{"compound": "solid Zr(C8H11)2Cl2 (C8H11 has SMILES Cc1c[c-](C)cc1C)", "system": "C2/c molecular crystal with 2 formula units in the primitive unit cell", "method": "rev-vdW-DF2", "mean Zr-Cl bond length [Å]": 2.456, "mean Zr-C bond length [Å]": 2.535, "shortest intermolecular C-H contact [Å]": 2.60, "shortest intermolecular Cl-H contact [Å]": 2.69, "shortest intermolecular C-C contact [Å]": 3.53}